With HSE06, we obtain for rhombohedral Li3SiS [#166] a calculated least direct gap of 2.40 eV.

With HSE06, we obtain for tetragonal CsMgAs [#129] a calculated least direct gap of 1.92 eV and a calculated band gap with spin-orbit coupling of 1.77 eV.